With revPBE, we obtain for the (11-20) surface of TiSiC2 (P3m1) (8.0 Å film) an E_vac − E_CBM of 3.47 eV.
With HSE, we obtain for a (11-20)-oriented surface of hexagonal ZnTe (P63mc, No. 186) (8.7 Å thick film) an E_vac − E_CBM of 3.05 eV. Measurements on ZnTe (F-43m) find an electron affinity of 3.5 eV (300 K).